With r2SCAN+rVV10 with HSE06 band edges, we obtain for AgAuF4 (101) [I4/mcm] contacted by Au (100) [Fm-3m] (remark: this method failed a lab check: a barrier's change between two metals on one substrate) a Schottky barrier to the conduction band of 0.911 eV and a Schottky barrier to the valence band of 1.39 eV.